DFT results

At the DFT-r2SCAN level, interstitial B paired with Ru substituting for Cu in cubic Cu (Fm-3m) (108-site cell, d_pair = 4.09 Å, 1 host neighbor in common, CN(B–Cu) = 6) (remark: not checked against measurements; the lone B has another site of nearly the same energy; may not be converged with the k-mesh) shows an Eb (positive if bound) of 0.027 eV.